First-principles data

Within r2SCAN+D3(BJ), the Ag-Sn compound Ag5Sn (P-62m) (-2% biaxial strain in the (0001) plane) is found to have a density of states N(E) averaged over approximately EF ± 0.2 eV of 0.287 states/eV per atom and a ⟨σ∥⟩ (tension positive) of -4.555 GPa. Within PBEsol, trinickel aluminide (Fm-3m) is found to have a mean atomic volume of 11 Å3/atom. Within PBEsol, L12 FePt3 (-0.8% biaxial strain in the (001) plane) (remark: not the ground state) is found to have a lowest zone-centre optic mode frequency (negative when imaginary) of 106.2 cm⁻¹. Within r2SCAN, the zinc tin selenide Zn2SnSe4 (I-4) (at 3 GPa) (remark: without LO-TO splitting) is found to have a highest phonon wavenumber at q = 0 (without LO–TO splitting) of 256 cm⁻¹.